DFT results

We ran r2SCAN+rVV10 on a Sb adatom on Ir(100) and found that its shortest distance to an Ir atom at the most stable adsorption site is 2.69 angstrom, its adsorption height at the most stable site, measured from the clean surface's topmost atom is 1.89 angstrom, its Bader partial charge at the energetically preferred site is 0.55 e and its adatom spin moment magnitude (Hirshfeld) at the preferred adsorption site is 0.00 μB.